{"formula": "Y8BTe4S3", "sg": "R-3m", "case": "C substituting for S, 1 in 6", "xc": "optPBE-vdW", "electronic density of states near the Fermi level (within about 0.4 eV) [states/eV per atom]": 0.348}
{"formula": "Au-Cu-Sn compound AuCu6Sn5", "sg": "#187", "case": "neutral Cu_i center, 36-atom cell", "xc": "r²SCAN", "electronic density of states near the Fermi level (within about 0.4 eV) [states/eV per atom]": 0.341}
{"formula": "Sr-Pt-Ga-Al compound Sr2Pt4GaAl3", "sg": "#21", "xc": "HSE03", "electronic density of states near the Fermi level (within about 0.4 eV) [states/eV per atom]": 0.408}
{"formula": "V5S4", "sg": "I4/m", "case": "Ni substituting for V (7-fold site), 1 in 15", "xc": "HSE06", "electronic density of states near the Fermi level (within about 0.4 eV) [states/eV per atom]": 0.349}
{"formula": "ScAsTe", "sg": "P4/nmm", "case": "neutral As-on-Sc antisite, 24-atom cell", "xc": "r2SCAN+SOC", "remark": "doubtful", "electronic density of states near the Fermi level (within about 0.4 eV) [states/eV per atom]": 0.281}
{"formula": "CrGeO4", "sg": "#109", "case": "neutral V_Ge center, 36-atom cell", "xc": "MS1", "electronic density of states near the Fermi level (within about 0.4 eV) [states/eV per atom]": 0.130, "degree of spin polarisation around EF [%]": 94.52, "total spin magnetic moment of the cell [μB]": 8, "maximum spin magnetic moment on a single atom [μB]": 2.162}
{"formula": "Hf3C2Sb", "sg": "#194", "case": "neutral Sb_Hf center (3-fold site), 48-atom cell", "xc": "TASK", "electronic density of states near the Fermi level (within about 0.4 eV) [states/eV per atom]": 0.301}
{"formula": "magnesium copper tin sulfide MgCuSnS4", "sg": "#74", "case": "neutral S_Cu center, 28-atom cell", "xc": "LDA", "remark": "doubtful: the cell, or its vacuum, may be too small for this result", "electronic density of states near the Fermi level (within about 0.4 eV) [states/eV per atom]": 0.413}
{"formula": "Ti-Mo-Al compound Ti3Mo2Al", "sg": "#123", "case": "neutral Ti_Mo center, 24-atom cell", "xc": "HSE06", "electronic density of states near the Fermi level (within about 0.4 eV) [states/eV per atom]": 0.679}
{"formula": "Co-Sn compound Co3Sn7", "sg": "#229", "case": "Sb_Sn center (7-fold site), 1 in 28", "xc": "r2SCAN+SOC", "electronic density of states near the Fermi level (within about 0.4 eV) [states/eV per atom]": 0.450}
{"formula": "Zr2Ti5N7", "sg": "I4/mmm", "case": "W substituting for Ti (site 3 of 3), 10% W", "xc": "v2-sregTM", "electronic density of states near the Fermi level (within about 0.4 eV) [states/eV per atom]": 0.405}
{"formula": "Ca-Pd-Bi compound Ca2Pd9Bi", "sg": "#123", "case": "Zn_Pd center (site 1 of 4), 1 in 18", "xc": "PBEsol", "electronic density of states near the Fermi level (within about 0.4 eV) [states/eV per atom]": 0.607}
{"formula": "zirconium titanium tantalum nitride Zr3Ti2TaN6", "sg": "#12", "case": "P_N center (site 2 of 2), 1 in 18", "xc": "HSE06", "electronic density of states near the Fermi level (within about 0.4 eV) [states/eV per atom]": 0.330}
{"formula": "Ti-Cu-Al compound TiCu2Al", "sg": "#10", "case": "neutral V_Cu center (next to 4 Al, 6 Cu and 2 Ti), 36-atom cell", "xc": "LDA", "electronic density of states near the Fermi level (within about 0.4 eV) [states/eV per atom]": 0.796}
{"formula": "Ti3HfCN3", "sg": "#221", "case": "neutral N_i center, 32-atom cell", "xc": "r²SCAN", "electronic density of states near the Fermi level (within about 0.4 eV) [states/eV per atom]": 0.350}
{"formula": "MgCuPI", "sg": "#25", "case": "Te_P center, 12.5% Te", "xc": "LDA", "electronic density of states near the Fermi level (within about 0.4 eV) [states/eV per atom]": 0.435}
{"formula": "Ti-Sn compound Ti3Sn", "sg": "#221", "case": "Mn_Ti center, 1 in 24", "xc": "r²SCAN", "remark": "doubtful: the cells may be in different spin or electronic states, so their differences needn't come from the stated change", "electronic density of states near the Fermi level (within about 0.4 eV) [states/eV per atom]": 1.011, "degree of spin polarisation around EF [%]": 0.18, "total spin magnetic moment of the cell [μB]": 2.216}
{"formula": "A15 Nb3Ge", "sg": "Pm-3n", "case": "Li substituting for Ge, 6.25% Li", "xc": "HSE06", "remark": "doubtful: the average over energy may be far from the value at the Fermi level itself, and can even change the other way", "electronic density of states near the Fermi level (within about 0.4 eV) [states/eV per atom]": 0.787}
{"formula": "Ca2Ga2Al5", "sg": "P4/mmm", "xc": "r2SCAN+SOC", "electronic density of states near the Fermi level (within about 0.4 eV) [states/eV per atom]": 0.305}
{"formula": "titanium aluminum nitride Ti2AlN", "sg": "#194", "xc": "r²SCAN", "electronic density of states near the Fermi level (within about 0.4 eV) [states/eV per atom]": 0.426}
{"formula": "zirconium tantalum oxide ZrTaO4", "sg": "#14", "xc": "r2SCAN-L", "electronic density of states near the Fermi level (within about 0.4 eV) [states/eV per atom]": 0.489}
{"formula": "magnesium zinc silicide Mg14ZnSi", "sg": "#187", "xc": "AM05", "electronic density of states near the Fermi level (within about 0.4 eV) [states/eV per atom]": 0.410}
{"formula": "tungsten titanium molybdenum telluride W2TiMoTe8", "sg": "#156", "xc": "rVV10", "electronic density of states near the Fermi level (within about 0.4 eV) [states/eV per atom]": 0.313}
{"formula": "Ta4W3", "sg": "Fmmm", "xc": "WC", "electronic density of states near the Fermi level (within about 0.4 eV) [states/eV per atom]": 0.822}